Simulation summary

Within DFT-PBEsol, the (100) surface of Ti2Se (C2/m) (13.7 Å film) is found to have a work function of 4.1 eV.

Within r2SCAN+SOC, the (001) face of Rb2TcBr2I4 (#12) (6.3 Å slab) (remark: doubtful: a label or description may not fit the structure that was computed) is found to have a work function of 5.3 eV.